Relaxed structures from a DFT study of these cases:
- a 2-atom Mg cluster on bare wurtzite ZnO(10-10)
- a single Mg adatom on bare wurtzite ZnO(10-10)
- a 3-atom Mg cluster on bare wurtzite ZnO(10-10)
- a 4-atom Mg cluster on bare wurtzite ZnO(10-10)

They can include metastable forms and reference structures, such as a clean host or a free molecule. Learned potentials proposed many of the starting structures, and made any amorphous part.

A slab (Mg4O64Zn64), relaxed in r2SCAN+rVV10 with the first 64 atoms held:
132
Lattice="12.9027 0 0 0 10.3924 0 0 0 27.8" pbc="T T F"
O 1.607 1.972 2
O 4.833 1.972 2
O 8.059 1.972 2
O 11.284 1.972 2
O 1.607 7.168 2
O 4.833 7.168 2
O 8.059 7.168 2
O 11.284 7.168 2
Zn 1.607 0.163 2.344
Zn 4.833 0.163 2.344
Zn 8.059 0.163 2.344
Zn 11.284 0.163 2.344
Zn 1.607 5.359 2.344
Zn 4.833 5.359 2.344
Zn 8.059 5.359 2.344
Zn 11.284 5.359 2.344
Zn 3.22 2.578 2.815
Zn 6.446 2.578 2.815
Zn 9.671 2.578 2.815
Zn 12.897 2.578 2.815
Zn 3.22 7.774 2.815
Zn 6.446 7.774 2.815
Zn 9.671 7.774 2.815
Zn 12.897 7.774 2.815
O 3.22 4.541 2.964
O 6.446 4.541 2.964
O 9.671 4.541 2.964
O 12.897 4.541 2.964
O 3.22 9.737 2.964
O 6.446 9.737 2.964
O 9.671 9.737 2.964
O 12.897 9.737 2.964
O 3.22 1.941 4.765
O 6.446 1.941 4.765
O 9.671 1.941 4.765
O 12.897 1.941 4.765
O 3.22 7.137 4.765
O 6.446 7.137 4.765
O 9.671 7.137 4.765
O 12.897 7.137 4.765
Zn 3.22 5.179 4.878
Zn 6.446 5.179 4.878
Zn 9.671 5.179 4.878
Zn 12.897 5.179 4.878
Zn 3.22 10.376 4.878
Zn 6.446 10.376 4.878
Zn 9.671 10.376 4.878
Zn 12.897 10.376 4.878
Zn 1.607 2.556 5.675
Zn 4.833 2.556 5.675
Zn 8.059 2.556 5.675
Zn 11.284 2.556 5.675
Zn 1.607 7.752 5.675
Zn 4.833 7.752 5.675
Zn 8.059 7.752 5.675
Zn 11.284 7.752 5.675
O 1.607 4.53 5.758
O 4.833 4.53 5.758
O 8.059 4.53 5.758
O 11.284 4.53 5.758
O 1.607 9.726 5.758
O 4.833 9.726 5.758
O 8.059 9.726 5.758
O 11.284 9.726 5.758
O 8.071 1.924 7.564
O 11.273 1.924 7.564
O 1.596 1.951 7.566
O 4.846 1.951 7.566
Zn 1.597 5.18 7.614
Zn 4.843 5.18 7.614
Zn 8.072 5.175 7.635
Zn 11.272 5.175 7.636
O 1.608 7.137 7.562
O 4.832 7.137 7.562
O 8.037 7.15 7.593
O 11.307 7.149 7.592
Zn 1.554 10.368 7.593
Zn 4.886 10.368 7.593
Zn 8.062 10.331 7.655
Zn 11.282 10.331 7.656
Zn 3.221 2.614 8.38
Zn 6.471 2.568 8.44
Zn 12.873 2.568 8.44
O 3.221 9.718 8.382
Zn 9.671 2.586 8.453
Zn 3.22 7.748 8.501
Zn 0.037 7.796 8.505
Zn 6.403 7.796 8.504
Zn 9.672 7.77 8.469
O 0.001 4.537 8.566
O 6.44 4.537 8.563
O 3.22 4.565 8.575
O 9.672 4.553 8.601
O 9.672 9.734 8.591
O 0.009 9.763 8.608
O 6.432 9.763 8.607
Zn 3.22 10.35 10.155
O 3.22 1.944 10.305
O 6.457 1.927 10.369
O 12.887 1.928 10.369
O 9.67 1.959 10.384
Zn 3.22 5.298 10.397
Zn 6.485 5.254 10.406
Zn 12.859 5.255 10.409
O 0.071 7.209 10.425
O 3.219 7.236 10.393
O 6.368 7.21 10.424
O 9.673 7.152 10.411
Zn 9.671 10.372 10.536
Zn 9.672 5.188 10.559
Zn 0.056 10.333 10.553
Zn 6.386 10.332 10.552
Zn 1.603 2.713 10.922
Zn 4.838 2.711 10.923
Zn 8.057 2.777 10.987
Zn 11.284 2.775 10.985
Zn 8.037 7.962 11.008
Zn 11.307 7.965 11.01
O 8.032 9.784 11.349
O 11.312 9.787 11.349
O 1.612 4.544 11.371
O 4.83 4.544 11.367
O 8.012 4.594 11.368
O 11.331 4.591 11.368
O 1.764 9.849 11.405
O 4.678 9.848 11.402
Zn 1.638 7.826 11.533
Zn 4.799 7.824 11.533
Mg 3.222 9.828 12.734
Mg 1.56 5.468 13.058
Mg 4.895 5.465 13.054
Mg 3.231 7.46 14.293

A slab (Mg4O64Zn64), relaxed in r2SCAN+rVV10 with the first 64 atoms held:
132
Lattice="12.9027 0 0 0 10.3924 0 0 0 27.8" pbc="T T F"
O 1.607 1.972 2
O 4.833 1.972 2
O 8.059 1.972 2
O 11.284 1.972 2
O 1.607 7.168 2
O 4.833 7.168 2
O 8.059 7.168 2
O 11.284 7.168 2
Zn 1.607 0.163 2.344
Zn 4.833 0.163 2.344
Zn 8.059 0.163 2.344
Zn 11.284 0.163 2.344
Zn 1.607 5.359 2.344
Zn 4.833 5.359 2.344
Zn 8.059 5.359 2.344
Zn 11.284 5.359 2.344
Zn 3.22 2.578 2.815
Zn 6.446 2.578 2.815
Zn 9.671 2.578 2.815
Zn 12.897 2.578 2.815
Zn 3.22 7.774 2.815
Zn 6.446 7.774 2.815
Zn 9.671 7.774 2.815
Zn 12.897 7.774 2.815
O 3.22 4.541 2.964
O 6.446 4.541 2.964
O 9.671 4.541 2.964
O 12.897 4.541 2.964
O 3.22 9.737 2.964
O 6.446 9.737 2.964
O 9.671 9.737 2.964
O 12.897 9.737 2.964
O 3.22 1.941 4.765
O 6.446 1.941 4.765
O 9.671 1.941 4.765
O 12.897 1.941 4.765
O 3.22 7.137 4.765
O 6.446 7.137 4.765
O 9.671 7.137 4.765
O 12.897 7.137 4.765
Zn 3.22 5.179 4.878
Zn 6.446 5.179 4.878
Zn 9.671 5.179 4.878
Zn 12.897 5.179 4.878
Zn 3.22 10.376 4.878
Zn 6.446 10.376 4.878
Zn 9.671 10.376 4.878
Zn 12.897 10.376 4.878
Zn 1.607 2.556 5.675
Zn 4.833 2.556 5.675
Zn 8.059 2.556 5.675
Zn 11.284 2.556 5.675
Zn 1.607 7.752 5.675
Zn 4.833 7.752 5.675
Zn 8.059 7.752 5.675
Zn 11.284 7.752 5.675
O 1.607 4.53 5.758
O 4.833 4.53 5.758
O 8.059 4.53 5.758
O 11.284 4.53 5.758
O 1.607 9.726 5.758
O 4.833 9.726 5.758
O 8.059 9.726 5.758
O 11.284 9.726 5.758
O 8.011 1.913 7.54
O 4.852 1.94 7.592
O 11.298 1.939 7.561
O 1.615 1.966 7.589
Zn 7.988 5.191 7.584
Zn 11.328 5.192 7.584
O 1.626 7.136 7.573
O 4.867 7.151 7.606
O 8.055 7.154 7.571
O 11.269 7.151 7.554
Zn 8.008 10.34 7.629
Zn 1.668 10.384 7.602
Zn 11.27 10.368 7.593
Zn 1.615 5.159 7.655
Zn 4.843 5.162 7.661
Zn 4.824 10.349 7.669
O 9.666 4.468 8.323
Zn 9.627 2.5 8.426
Zn 12.887 2.633 8.433
Zn 12.884 7.755 8.446
O 0.02 9.731 8.44
Zn 3.246 2.584 8.482
Zn 6.476 2.594 8.533
Zn 3.236 7.788 8.469
Zn 9.667 7.808 8.477
O 9.663 9.765 8.527
O 3.222 4.551 8.594
O 6.463 4.572 8.623
O 12.875 4.582 8.612
Zn 6.491 7.755 8.57
O 6.432 9.73 8.614
O 3.194 9.759 8.654
Zn 9.603 5.17 10.051
Zn 12.889 0.071 10.2
O 9.64 1.961 10.324
O 9.688 7.122 10.325
O 12.855 7.182 10.342
O 3.196 1.938 10.431
O 6.517 1.99 10.434
O 12.864 2.025 10.395
O 3.235 7.206 10.422
Zn 9.712 10.379 10.392
Zn 6.442 0.015 10.506
Zn 3.231 5.217 10.536
Zn 12.82 5.231 10.547
O 6.565 7.166 10.508
Zn 6.522 5.171 10.582
Zn 3.147 10.362 10.616
Zn 4.863 2.749 11.006
Zn 1.61 2.844 10.974
Zn 11.203 2.792 11.004
Zn 1.578 7.914 11.02
Zn 4.912 7.958 11.022
O 11.37 9.777 11.247
O 4.857 4.58 11.324
O 1.561 4.651 11.336
O 8.239 4.593 11.38
O 11.088 4.657 11.393
Zn 11.255 7.738 11.371
O 4.814 9.785 11.364
O 8.109 9.755 11.373
Zn 8.114 2.605 11.546
Zn 8.188 7.796 11.499
O 1.378 9.775 11.509
Mg 9.611 5.442 12.542
Mg 12.645 9.612 12.741
Mg 8.43 0.309 13.066
Mg 10.074 8.353 13.905

A slab (Mg4O64Zn64), relaxed in r2SCAN+rVV10 with the first 64 atoms held:
132
Lattice="12.9027 0 0 0 10.3924 0 0 0 27.8" pbc="T T F"
O 1.607 1.972 2
O 4.833 1.972 2
O 8.059 1.972 2
O 11.284 1.972 2
O 1.607 7.168 2
O 4.833 7.168 2
O 8.059 7.168 2
O 11.284 7.168 2
Zn 1.607 0.163 2.344
Zn 4.833 0.163 2.344
Zn 8.059 0.163 2.344
Zn 11.284 0.163 2.344
Zn 1.607 5.359 2.344
Zn 4.833 5.359 2.344
Zn 8.059 5.359 2.344
Zn 11.284 5.359 2.344
Zn 3.22 2.578 2.815
Zn 6.446 2.578 2.815
Zn 9.671 2.578 2.815
Zn 12.897 2.578 2.815
Zn 3.22 7.774 2.815
Zn 6.446 7.774 2.815
Zn 9.671 7.774 2.815
Zn 12.897 7.774 2.815
O 3.22 4.541 2.964
O 6.446 4.541 2.964
O 9.671 4.541 2.964
O 12.897 4.541 2.964
O 3.22 9.737 2.964
O 6.446 9.737 2.964
O 9.671 9.737 2.964
O 12.897 9.737 2.964
O 3.22 1.941 4.765
O 6.446 1.941 4.765
O 9.671 1.941 4.765
O 12.897 1.941 4.765
O 3.22 7.137 4.765
O 6.446 7.137 4.765
O 9.671 7.137 4.765
O 12.897 7.137 4.765
Zn 3.22 5.179 4.878
Zn 6.446 5.179 4.878
Zn 9.671 5.179 4.878
Zn 12.897 5.179 4.878
Zn 3.22 10.376 4.878
Zn 6.446 10.376 4.878
Zn 9.671 10.376 4.878
Zn 12.897 10.376 4.878
Zn 1.607 2.556 5.675
Zn 4.833 2.556 5.675
Zn 8.059 2.556 5.675
Zn 11.284 2.556 5.675
Zn 1.607 7.752 5.675
Zn 4.833 7.752 5.675
Zn 8.059 7.752 5.675
Zn 11.284 7.752 5.675
O 1.607 4.53 5.758
O 4.833 4.53 5.758
O 8.059 4.53 5.758
O 11.284 4.53 5.758
O 1.607 9.726 5.758
O 4.833 9.726 5.758
O 8.059 9.726 5.758
O 11.284 9.726 5.758
O 1.643 1.921 7.559
O 4.816 1.938 7.581
O 11.274 1.946 7.565
O 8.037 1.953 7.571
Zn 1.669 5.199 7.59
Zn 8.028 5.176 7.626
Zn 11.251 5.191 7.586
O 4.855 7.141 7.597
O 8.063 7.137 7.574
O 11.29 7.148 7.572
O 1.605 7.168 7.595
Zn 1.636 10.336 7.647
Zn 8.004 10.368 7.597
Zn 11.313 10.367 7.595
Zn 4.811 5.163 7.656
Zn 4.842 10.341 7.66
Zn 0.02 2.516 8.413
Zn 9.659 2.624 8.388
O 0.007 4.491 8.395
O 9.661 9.724 8.418
Zn 3.216 2.599 8.479
Zn 6.421 2.572 8.462
Zn 3.238 7.783 8.485
Zn 6.483 7.792 8.51
Zn 9.672 7.754 8.505
Zn 12.874 7.852 8.457
O 6.439 4.543 8.606
O 9.663 4.578 8.589
O 3.232 9.749 8.614
O 6.466 9.761 8.632
O 12.89 9.804 8.601
O 3.192 4.572 8.667
Zn 0.03 5.28 10.101
Zn 9.661 0 10.189
O 9.663 1.978 10.325
O 6.443 1.937 10.403
O 0.012 1.988 10.368
O 3.174 2.023 10.434
Zn 9.714 5.285 10.435
O 3.219 7.16 10.437
O 6.516 7.203 10.445
O 9.732 7.229 10.409
O 12.884 7.206 10.375
Zn 3.226 0.032 10.548
Zn 12.854 0.004 10.541
Zn 6.375 5.245 10.472
Zn 3.159 5.212 10.617
Zn 6.533 10.34 10.58
Zn 11.277 2.764 10.924
Zn 4.837 2.772 11.018
Zn 8.05 2.75 10.962
Zn 1.608 8.02 11.022
Zn 4.854 7.993 11.021
Zn 1.579 2.851 11.053
O 11.397 4.62 11.273
O 4.812 4.594 11.398
O 8.073 4.587 11.405
Zn 8.115 7.8 11.447
Zn 11.349 7.848 11.444
O 1.582 9.834 11.361
O 4.864 9.816 11.357
O 11.156 9.86 11.373
O 1.358 4.7 11.522
O 8.236 9.801 11.46
Mg 12.635 5.265 12.67
Mg 9.749 9.661 12.743
Mg 8.206 5.424 13.141
Mg 10.479 7.009 14.002

A slab (Mg4O64Zn64), relaxed in r2SCAN+rVV10 with the first 64 atoms held:
132
Lattice="12.9027 0 0 0 10.3924 0 0 0 27.8" pbc="T T F"
O 1.607 1.972 2
O 4.833 1.972 2
O 8.059 1.972 2
O 11.284 1.972 2
O 1.607 7.168 2
O 4.833 7.168 2
O 8.059 7.168 2
O 11.284 7.168 2
Zn 1.607 0.163 2.344
Zn 4.833 0.163 2.344
Zn 8.059 0.163 2.344
Zn 11.284 0.163 2.344
Zn 1.607 5.359 2.344
Zn 4.833 5.359 2.344
Zn 8.059 5.359 2.344
Zn 11.284 5.359 2.344
Zn 3.22 2.578 2.815
Zn 6.446 2.578 2.815
Zn 9.671 2.578 2.815
Zn 12.897 2.578 2.815
Zn 3.22 7.774 2.815
Zn 6.446 7.774 2.815
Zn 9.671 7.774 2.815
Zn 12.897 7.774 2.815
O 3.22 4.541 2.964
O 6.446 4.541 2.964
O 9.671 4.541 2.964
O 12.897 4.541 2.964
O 3.22 9.737 2.964
O 6.446 9.737 2.964
O 9.671 9.737 2.964
O 12.897 9.737 2.964
O 3.22 1.941 4.765
O 6.446 1.941 4.765
O 9.671 1.941 4.765
O 12.897 1.941 4.765
O 3.22 7.137 4.765
O 6.446 7.137 4.765
O 9.671 7.137 4.765
O 12.897 7.137 4.765
Zn 3.22 5.179 4.878
Zn 6.446 5.179 4.878
Zn 9.671 5.179 4.878
Zn 12.897 5.179 4.878
Zn 3.22 10.376 4.878
Zn 6.446 10.376 4.878
Zn 9.671 10.376 4.878
Zn 12.897 10.376 4.878
Zn 1.607 2.556 5.675
Zn 4.833 2.556 5.675
Zn 8.059 2.556 5.675
Zn 11.284 2.556 5.675
Zn 1.607 7.752 5.675
Zn 4.833 7.752 5.675
Zn 8.059 7.752 5.675
Zn 11.284 7.752 5.675
O 1.607 4.53 5.758
O 4.833 4.53 5.758
O 8.059 4.53 5.758
O 11.284 4.53 5.758
O 1.607 9.726 5.758
O 4.833 9.726 5.758
O 8.059 9.726 5.758
O 11.284 9.726 5.758
O 1.606 1.94 7.561
O 11.285 1.94 7.562
O 4.809 1.954 7.594
O 8.082 1.954 7.594
Zn 1.66 5.173 7.592
Zn 11.231 5.173 7.592
O 1.619 7.148 7.567
O 4.844 7.12 7.565
O 8.047 7.121 7.565
O 11.272 7.148 7.567
Zn 1.617 10.376 7.613
Zn 4.845 10.372 7.634
Zn 8.047 10.371 7.635
Zn 11.274 10.376 7.613
Zn 4.835 5.136 7.655
Zn 8.056 5.136 7.655
O 12.897 4.524 8.382
Zn 3.245 7.766 8.44
Zn 9.647 7.766 8.44
Zn 12.897 7.81 8.38
Zn 3.177 2.601 8.504
Zn 6.446 2.574 8.466
Zn 9.714 2.6 8.505
Zn 12.897 2.553 8.497
Zn 6.446 7.783 8.451
O 6.446 4.539 8.59
O 3.205 4.568 8.609
O 9.687 4.567 8.609
O 3.213 9.735 8.566
O 9.678 9.735 8.567
O 6.446 9.751 8.6
O 12.897 9.761 8.577
Zn 12.897 5.156 10.155
O 12.897 7.142 10.31
Zn 3.26 0.061 10.408
Zn 9.631 0.061 10.409
Zn 12.897 0.104 10.398
O 3.14 2.016 10.427
O 6.446 1.957 10.409
O 9.751 2.017 10.428
O 12.897 2.043 10.39
O 3.23 7.126 10.37
O 9.662 7.126 10.37
O 6.446 7.157 10.383
Zn 6.446 5.178 10.534
Zn 3.159 5.139 10.552
Zn 9.732 5.139 10.552
Zn 6.445 10.385 10.555
Zn 1.613 7.914 10.92
Zn 11.279 7.915 10.919
Zn 4.811 2.77 11.006
Zn 8.08 2.77 11.006
Zn 4.832 7.973 10.986
Zn 8.059 7.973 10.986
O 4.806 4.592 11.348
O 8.086 4.592 11.349
O 1.451 4.656 11.407
O 11.44 4.655 11.406
O 1.603 9.744 11.373
O 11.289 9.745 11.374
O 4.787 9.79 11.367
O 8.104 9.79 11.367
Zn 1.571 2.632 11.534
Zn 11.322 2.632 11.531
Mg 12.896 4.643 12.736
Mg 1.669 0.283 13.055
Mg 11.227 0.281 13.056
Mg 12.898 2.272 14.274

A slab (Mg4O64Zn64), relaxed in r2SCAN+rVV10 with the first 64 atoms held:
132
Lattice="12.9027 0 0 0 10.3924 0 0 0 27.8" pbc="T T F"
O 1.607 1.972 2
O 4.833 1.972 2
O 8.059 1.972 2
O 11.284 1.972 2
O 1.607 7.168 2
O 4.833 7.168 2
O 8.059 7.168 2
O 11.284 7.168 2
Zn 1.607 0.163 2.344
Zn 4.833 0.163 2.344
Zn 8.059 0.163 2.344
Zn 11.284 0.163 2.344
Zn 1.607 5.359 2.344
Zn 4.833 5.359 2.344
Zn 8.059 5.359 2.344
Zn 11.284 5.359 2.344
Zn 3.22 2.578 2.815
Zn 6.446 2.578 2.815
Zn 9.671 2.578 2.815
Zn 12.897 2.578 2.815
Zn 3.22 7.774 2.815
Zn 6.446 7.774 2.815
Zn 9.671 7.774 2.815
Zn 12.897 7.774 2.815
O 3.22 4.541 2.964
O 6.446 4.541 2.964
O 9.671 4.541 2.964
O 12.897 4.541 2.964
O 3.22 9.737 2.964
O 6.446 9.737 2.964
O 9.671 9.737 2.964
O 12.897 9.737 2.964
O 3.22 1.941 4.765
O 6.446 1.941 4.765
O 9.671 1.941 4.765
O 12.897 1.941 4.765
O 3.22 7.137 4.765
O 6.446 7.137 4.765
O 9.671 7.137 4.765
O 12.897 7.137 4.765
Zn 3.22 5.179 4.878
Zn 6.446 5.179 4.878
Zn 9.671 5.179 4.878
Zn 12.897 5.179 4.878
Zn 3.22 10.376 4.878
Zn 6.446 10.376 4.878
Zn 9.671 10.376 4.878
Zn 12.897 10.376 4.878
Zn 1.607 2.556 5.675
Zn 4.833 2.556 5.675
Zn 8.059 2.556 5.675
Zn 11.284 2.556 5.675
Zn 1.607 7.752 5.675
Zn 4.833 7.752 5.675
Zn 8.059 7.752 5.675
Zn 11.284 7.752 5.675
O 1.607 4.53 5.758
O 4.833 4.53 5.758
O 8.059 4.53 5.758
O 11.284 4.53 5.758
O 1.607 9.726 5.758
O 4.833 9.726 5.758
O 8.059 9.726 5.758
O 11.284 9.726 5.758
O 1.604 1.939 7.559
O 11.288 1.939 7.559
O 4.811 1.951 7.588
O 8.08 1.951 7.588
Zn 1.658 5.17 7.595
Zn 11.233 5.17 7.595
O 1.618 7.146 7.565
O 4.843 7.12 7.563
O 8.048 7.12 7.563
O 11.273 7.146 7.565
Zn 1.616 10.375 7.617
Zn 4.841 10.369 7.637
Zn 8.05 10.369 7.637
Zn 11.275 10.375 7.617
Zn 4.834 5.135 7.657
Zn 8.057 5.135 7.657
O 12.897 4.522 8.387
Zn 3.242 7.763 8.442
Zn 6.445 7.782 8.449
Zn 9.648 7.763 8.442
Zn 12.897 7.806 8.384
Zn 12.897 2.55 8.506
Zn 3.178 2.598 8.498
Zn 6.445 2.57 8.467
Zn 9.714 2.598 8.498
O 6.446 4.535 8.587
O 3.205 4.566 8.606
O 9.687 4.566 8.607
O 3.211 9.731 8.569
O 6.445 9.748 8.594
O 9.68 9.731 8.569
O 12.897 9.758 8.58
Zn 12.896 5.145 10.166
O 12.896 7.134 10.309
Zn 3.255 0.054 10.419
Zn 9.636 0.054 10.419
Zn 12.897 0.1 10.405
O 3.152 2.009 10.41
O 6.445 1.953 10.407
O 9.738 2.009 10.41
O 12.898 2.039 10.398
O 3.226 7.118 10.368
O 9.664 7.117 10.369
O 6.446 7.151 10.377
Zn 6.446 5.173 10.533
Zn 3.154 5.131 10.556
Zn 9.737 5.13 10.556
Zn 6.445 10.381 10.553
Zn 1.61 7.909 10.923
Zn 11.28 7.909 10.924
Zn 4.812 2.767 11.008
Zn 8.079 2.766 11.007
Zn 4.831 7.963 10.982
Zn 8.061 7.963 10.983
O 4.805 4.59 11.346
O 8.086 4.589 11.346
O 1.451 4.641 11.41
O 11.44 4.639 11.41
O 1.601 9.736 11.382
O 11.289 9.736 11.381
O 4.79 9.779 11.36
O 8.1 9.779 11.36
Zn 1.59 2.617 11.528
Zn 11.302 2.615 11.527
Mg 12.897 4.597 12.747
Mg 1.63 0.286 13.064
Mg 11.258 0.285 13.063
Mg 12.894 2.28 14.367

A slab (Mg4O64Zn64), relaxed in r2SCAN+rVV10 with the first 64 atoms held:
132
Lattice="12.9027 0 0 0 10.3924 0 0 0 27.8" pbc="T T F"
O 1.607 1.972 2
O 4.833 1.972 2
O 8.059 1.972 2
O 11.284 1.972 2
O 1.607 7.168 2
O 4.833 7.168 2
O 8.059 7.168 2
O 11.284 7.168 2
Zn 1.607 0.163 2.344
Zn 4.833 0.163 2.344
Zn 8.059 0.163 2.344
Zn 11.284 0.163 2.344
Zn 1.607 5.359 2.344
Zn 4.833 5.359 2.344
Zn 8.059 5.359 2.344
Zn 11.284 5.359 2.344
Zn 3.22 2.578 2.815
Zn 6.446 2.578 2.815
Zn 9.671 2.578 2.815
Zn 12.897 2.578 2.815
Zn 3.22 7.774 2.815
Zn 6.446 7.774 2.815
Zn 9.671 7.774 2.815
Zn 12.897 7.774 2.815
O 3.22 4.541 2.964
O 6.446 4.541 2.964
O 9.671 4.541 2.964
O 12.897 4.541 2.964
O 3.22 9.737 2.964
O 6.446 9.737 2.964
O 9.671 9.737 2.964
O 12.897 9.737 2.964
O 3.22 1.941 4.765
O 6.446 1.941 4.765
O 9.671 1.941 4.765
O 12.897 1.941 4.765
O 3.22 7.137 4.765
O 6.446 7.137 4.765
O 9.671 7.137 4.765
O 12.897 7.137 4.765
Zn 3.22 5.179 4.878
Zn 6.446 5.179 4.878
Zn 9.671 5.179 4.878
Zn 12.897 5.179 4.878
Zn 3.22 10.376 4.878
Zn 6.446 10.376 4.878
Zn 9.671 10.376 4.878
Zn 12.897 10.376 4.878
Zn 1.607 2.556 5.675
Zn 4.833 2.556 5.675
Zn 8.059 2.556 5.675
Zn 11.284 2.556 5.675
Zn 1.607 7.752 5.675
Zn 4.833 7.752 5.675
Zn 8.059 7.752 5.675
Zn 11.284 7.752 5.675
O 1.607 4.53 5.758
O 4.833 4.53 5.758
O 8.059 4.53 5.758
O 11.284 4.53 5.758
O 1.607 9.726 5.758
O 4.833 9.726 5.758
O 8.059 9.726 5.758
O 11.284 9.726 5.758
Zn 11.425 5.242 7.491
Zn 4.858 5.25 7.539
O 4.842 1.911 7.553
O 8.059 1.92 7.566
O 1.561 1.973 7.592
O 11.318 1.955 7.591
Zn 1.523 5.202 7.605
Zn 8.079 5.245 7.575
O 1.609 7.172 7.605
O 4.873 7.2 7.628
O 8.006 7.203 7.646
O 11.252 7.198 7.628
Zn 4.857 10.326 7.627
Zn 8.051 10.333 7.634
Zn 1.573 10.381 7.624
Zn 11.289 10.362 7.644
Zn 3.229 2.539 8.411
Zn 9.672 2.544 8.439
O 3.218 4.522 8.367
O 6.459 4.506 8.444
O 9.716 4.516 8.36
Zn 6.443 2.514 8.46
Zn 12.883 2.657 8.518
Zn 3.244 7.836 8.497
Zn 12.9 7.828 8.503
Zn 9.595 7.864 8.561
O 3.212 9.797 8.562
O 6.449 9.785 8.64
O 9.666 9.818 8.634
O 12.895 9.793 8.627
Zn 6.44 7.816 8.728
O 12.866 4.659 8.779
Zn 10.557 5.376 9.784
Zn 3.226 5.225 10.09
Zn 6.323 5.203 10.173
Zn 3.217 0.12 10.412
O 3.265 2.117 10.368
O 6.438 2.098 10.417
O 9.612 2.167 10.441
O 9.832 7.059 10.426
O 3.181 7.163 10.432
Zn 6.491 0.046 10.514
Zn 9.614 0.141 10.535
Zn 12.901 0.172 10.525
O 12.899 2.177 10.51
O 0.003 7.244 10.486
O 6.271 7.11 10.581
Zn 0.138 5.318 10.774
Zn 1.623 8.144 11.012
Zn 11.285 8.184 11.01
Zn 1.671 2.882 11.083
Zn 11.241 2.896 11.142
Zn 8.014 2.993 11.057
Mg 4.843 2.741 11.326
O 1.632 9.957 11.337
O 4.757 4.691 11.386
O 4.808 9.839 11.366
O 11.269 9.984 11.351
O 8.058 9.963 11.482
O 1.873 4.765 11.571
O 11.123 4.789 11.556
Zn 4.69 7.929 11.606
O 7.748 4.786 11.68
Mg 9.377 5.87 11.998
Zn 8.174 8.303 12.285
Mg 6.505 6.209 12.436
Mg 3.437 5.697 12.52
Zn 4.749 0.64 13.003

A slab (Mg4O64Zn64), relaxed in PBEsol with the first 64 atoms held:
132
Lattice="12.9027 0 0 0 10.3924 0 0 0 27.8" pbc="T T F"
O 1.607 1.972 2
O 4.833 1.972 2
O 8.059 1.972 2
O 11.284 1.972 2
O 1.607 7.168 2
O 4.833 7.168 2
O 8.059 7.168 2
O 11.284 7.168 2
Zn 1.607 0.163 2.344
Zn 4.833 0.163 2.344
Zn 8.059 0.163 2.344
Zn 11.284 0.163 2.344
Zn 1.607 5.359 2.344
Zn 4.833 5.359 2.344
Zn 8.059 5.359 2.344
Zn 11.284 5.359 2.344
Zn 3.22 2.578 2.815
Zn 6.446 2.578 2.815
Zn 9.671 2.578 2.815
Zn 12.897 2.578 2.815
Zn 3.22 7.774 2.815
Zn 6.446 7.774 2.815
Zn 9.671 7.774 2.815
Zn 12.897 7.774 2.815
O 3.22 4.541 2.964
O 6.446 4.541 2.964
O 9.671 4.541 2.964
O 12.897 4.541 2.964
O 3.22 9.737 2.964
O 6.446 9.737 2.964
O 9.671 9.737 2.964
O 12.897 9.737 2.964
O 3.22 1.941 4.765
O 6.446 1.941 4.765
O 9.671 1.941 4.765
O 12.897 1.941 4.765
O 3.22 7.137 4.765
O 6.446 7.137 4.765
O 9.671 7.137 4.765
O 12.897 7.137 4.765
Zn 3.22 5.179 4.878
Zn 6.446 5.179 4.878
Zn 9.671 5.179 4.878
Zn 12.897 5.179 4.878
Zn 3.22 10.376 4.878
Zn 6.446 10.376 4.878
Zn 9.671 10.376 4.878
Zn 12.897 10.376 4.878
Zn 1.607 2.556 5.675
Zn 4.833 2.556 5.675
Zn 8.059 2.556 5.675
Zn 11.284 2.556 5.675
Zn 1.607 7.752 5.675
Zn 4.833 7.752 5.675
Zn 8.059 7.752 5.675
Zn 11.284 7.752 5.675
O 1.607 4.53 5.758
O 4.833 4.53 5.758
O 8.059 4.53 5.758
O 11.284 4.53 5.758
O 1.607 9.726 5.758
O 4.833 9.726 5.758
O 8.059 9.726 5.758
O 11.284 9.726 5.758
O 4.851 1.942 7.598
O 8.014 1.917 7.554
O 11.3 1.94 7.569
O 1.613 1.964 7.593
Zn 7.985 5.191 7.586
Zn 11.331 5.193 7.587
O 1.625 7.136 7.58
O 4.866 7.149 7.608
O 8.053 7.156 7.579
O 11.272 7.153 7.565
Zn 8.011 10.342 7.63
Zn 1.664 10.382 7.606
Zn 11.273 10.368 7.596
Zn 1.617 5.158 7.656
Zn 4.842 5.162 7.662
Zn 4.821 10.351 7.665
O 9.665 4.472 8.34
Zn 9.635 2.502 8.431
Zn 12.891 2.635 8.443
Zn 3.241 2.588 8.483
Zn 6.469 2.596 8.533
Zn 3.237 7.789 8.472
Zn 9.665 7.806 8.476
Zn 12.89 7.754 8.455
O 0.017 9.732 8.462
O 9.665 9.766 8.547
O 3.223 4.555 8.608
O 6.462 4.572 8.639
O 12.876 4.588 8.626
Zn 6.482 7.762 8.566
O 6.432 9.738 8.622
O 3.196 9.761 8.662
Zn 9.606 5.168 10.068
Zn 12.895 0.08 10.219
O 9.685 7.124 10.345
O 3.197 1.942 10.44
O 9.651 1.975 10.355
O 12.866 2.031 10.415
O 3.239 7.201 10.431
O 12.863 7.19 10.372
Zn 9.714 10.39 10.403
Zn 6.424 0.015 10.51
O 6.509 1.99 10.456
O 6.557 7.173 10.515
Zn 3.228 5.216 10.551
Zn 6.506 5.187 10.588
Zn 12.835 5.235 10.559
Zn 3.158 10.371 10.62
Zn 4.85 2.777 10.99
Zn 11.221 2.829 11.009
Zn 1.615 2.857 10.977
Zn 1.595 7.942 11.015
Zn 4.904 7.981 11.015
Zn 11.257 7.783 11.331
O 11.365 9.803 11.293
O 4.856 4.595 11.362
O 8.226 4.606 11.416
O 1.565 4.658 11.376
O 11.091 4.687 11.429
O 4.814 9.798 11.403
O 8.101 9.771 11.389
Zn 8.109 2.639 11.471
Zn 8.171 7.815 11.482
O 1.396 9.793 11.527
Mg 9.601 5.51 12.55
Mg 12.678 9.619 12.763
Mg 8.432 0.345 13.067
Mg 10.084 8.386 13.885
